Computed values

PbAl2HfO6 in R32, lattice parameters set to BaAl2HfO6 values
functional: AM05
calculated smallest direct gap: 3.073 eV